{"formula": "InSiP2N5", "sg": "P2_12_12_1", "xc": "r2SCAN meta-GGA", "cell volume per atom [Å³ per atom]": 11.7}
{"formula": "Sr4Re7O28Br", "sg": "P-4", "case": "no spin", "xc": "r2SCAN meta-GGA", "calculated band gap [eV]": 2.11}
{"formula": "CaCl2F8", "sg": "P4/mcc", "xc": "r2SCAN meta-GGA", "magnetic moment per atom [μB per atom]": 0.00}
{"formula": "TlPbTe2F2", "sg": "Pmma", "xc": "a learned potential, on a structure that the potential relaxed and DFT didn't", "equilibrium volume V_0 from ML force field relaxation only (no DFT relaxation) [Å³ per atom]": 26.70, "ΔE_f with both energy and relaxation from an ML potential instead of DFT [eV per atom]": -1.152, "energy relative to competing phases from a machine-learning potential, on a geometry optimized with the potential but not with DFT [meV per atom]": 89}
{"formula": "LiSn", "sg": "P2/m", "xc": "r2SCAN, for the best-conducting or the mean polarisation", "lowest plasmon energy (best-conducting or mean polarization) [eV]": 13.18}
{"formula": "filled beta-Mn-type Mo3Re2C", "xc": "r2SCAN, from the Fermi surface", "mean intraband plasma frequency [eV]": 2.23}
{"formula": "Ba2CePtO6", "sg": "Fm-3m", "xc": "r2SCAN meta-GGA", "density ρ [g/cm³]": 7.81, "formation energy ΔE_cp relative to the most competing phases [meV per atom]": -56, "cohesion energy [eV per atom]": 5.72}
{"formula": "ZrTiNi2H6", "sg": "Amm2", "xc": "r2SCAN+rVV10, for the best-conducting or the mean polarisation", "lowest plasmon energy (best-conducting or mean polarization) [eV]": 19.79}
{"formula": "NaCaN2", "sg": "Imm2", "xc": "r2SCAN meta-GGA", "cell volume per atom [Å³ per atom]": 14.5}
{"formula": "orthorhombic silicon(IV) sulfide", "sg": "Ibam", "xc": "r2SCAN+D3", "E_form [eV per atom]": -0.75, "experiment": "formation enthalpy -250.6 kJ/mol (298 K)"}
{"formula": "Cs2Te2", "sg": "Immm", "xc": "r2SCAN+rVV10", "density ρ [g/cm³]": 4.00, "formation energy ΔE_cp relative to the most competing phases [meV per atom]": 76, "cohesion energy [eV per atom]": 2.67}
{"formula": "Na7(HPO4)2(PO4)", "sg": "Pmn21", "xc": "DD-RSH-CAM", "calculated difference between the lowest direct and fundamental band gaps (E_dir − E_g) in DD-RSH-CAM [eV]": 0.18}